DFT results

optB88-vdW//r2SCAN+rVV10 run on bare (100) face of TiN, reaction [C4H9S]* + MoO2(acac)2 → acac* + [C4H9S]MoO2(acac) (MoO2(acac)2 = bis(acetylacetonato)dioxomolybdenum) at a full inhibitor layer of butanethiol (bound by BuSH → C4H9S* + ½ H2; 5.6 per nm²), less one molecule per cell,, 1.78 nm² cell (remark: not checked against measurements; a higher saddle may lie on the way; a structure isn't fully relaxed; from a constrained structure, not a true saddle; its electronic state is in doubt; the reference layer relaxed to a lower form) finished: activation barrier (from the adsorbed state) = 3.33 eV
transition-state theory on rev-vdW-DF2//r2SCAN+rVV10 run on a-HfO₂ slab with 6.7 surface OH per nm², tricarbonyl(cycloheptatriene)molybdenum adsorbed, 1.19 nm² cell (remark: not checked against measurements; one patch of a glass that a learned potential made) finished: Arrhenius activation energy of molecular desorption (250 °C) = 0.88 eV, log10 of the rate constant of molecular desorption in s⁻¹ (150 °C) = 7.9, log10 of the rate constant of molecular desorption in s⁻¹ (250 °C) = 9.9, log10 of the rate constant of molecular desorption in s⁻¹ (350 °C) = 11.2, log10 of the rate constant of molecular desorption in s⁻¹ (450 °C) = 12.2